{"compound": "InNiPtMn", "space_group": "F4̄3m, no. 216", "method": "PET-OMat-S (machine-learned potential)", "E_form [eV/atom]": -0.25}
{"compound": "GaVCSn", "space_group": "P3m1, no. 156", "method": "GGA-PBE", "E_form [eV/atom]": 0.49}
{"compound": "Ba3Ca", "space_group": "Pm-3m", "method": "GGA-PBE", "E_form [eV/atom]": 0.04}
{"compound": "Pb3SSeTe", "space_group": "Imm2", "method": "revPBE", "E_form [eV/atom]": -0.55}
{"compound": "perovskite MnTlF₃", "method": "DFT-LDA", "remark": "not the ground state; doubtful: it includes the strain energy of another functional's geometry", "E_form [eV/atom]": -2.22}
{"compound": "AlGaBN₃", "space_group": "P3m1, no. 156", "method": "r²SCAN+rVV10", "E_form [eV/atom]": -0.92}
{"compound": "Al₂Ga₂SiO₈", "space_group": "C2/m, no. 12", "method": "r²SCAN+D3(BJ)", "E_form [eV/atom]": -2.73}
{"compound": "TaSbSe₅", "space_group": "I4mm, no. 107", "method": "DFT-LDA", "E_form [eV/atom]": 0.24}
{"compound": "Mn₅La₂C₄", "space_group": "Fmmm, no. 69", "method": "GGA-PBE", "E_form [eV/atom]": -0.12}
{"compound": "Ba2ZrTiO6", "space_group": "Pmm2", "method": "GGA-PBE", "E_form [eV/atom]": -3.19}
{"compound": "ZrCaO₃", "space_group": "P4mm, no. 99", "method": "GGA-PBE", "E_form [eV/atom]": -3.36, "observed": "ZrCaO3 (Pnma): formation enthalpy = -1766.9 kJ/mol (298 K)"}
{"compound": "Cu₂AgCo₂", "space_group": "R3̄m, no. 166", "method": "MACE-MPA-0 (machine-learned potential)", "E_form [eV/atom]": 0.18}
{"compound": "La2YAlO6", "space_group": "P4/mmm", "method": "DFT-LDA", "remark": "doubtful: it includes the strain energy of another functional's geometry", "E_form [eV/atom]": -3.40}
{"compound": "ordered Cd₀.₅Hg₀.₅S₀.₅Se₀.₅", "space_group": "P3m1, no. 156", "method": "r²SCAN", "E_form [eV/atom]": -0.47}
{"compound": "BaSrZr2O6", "space_group": "Fm-3m", "method": "DFT-LDA", "remark": "doubtful: it includes the strain energy of another functional's geometry", "E_form [eV/atom]": -3.65}
{"compound": "Cs₂SiF₆", "space_group": "Fm3̄m, no. 225", "method": "DFT-LDA", "E_form [eV/atom]": -3.39, "observed": "formation enthalpy = -2801 kJ/mol, or -3.226 eV/atom (298 K)"}